DFT results

Ru2TaSc (P4/mmm)
functional: r²SCAN
electric field gradient (EFG) Vzz at scandium nuclei: -0.05 ×10²¹ V/m²
Sc-site field-gradient asymmetry parameter: 0.00
size of the Sc NMR quadrupolar coupling CQ: 0.251 MHz
Sc NQR frequency ν_NQR (highest line): 0.054 MHz
electric field gradient (EFG) Vzz at tantalum nuclei: 0.16 ×10²¹ V/m²
Ta-site field-gradient asymmetry parameter: 0.00

In2Ag4CaBa (R-3m)
functional: r²SCAN
electric field gradient (EFG) Vzz at barium nuclei: -7.51 ×10²¹ V/m²
Ba-site field-gradient asymmetry parameter: 0.00
size of the Ba NMR quadrupolar coupling CQ: 42.9 MHz
Ba NQR frequency ν_NQR (highest line): 21.4 MHz
electric field gradient (EFG) Vzz at calcium nuclei: -1.11 ×10²¹ V/m²
Ca-site field-gradient asymmetry parameter: 0.00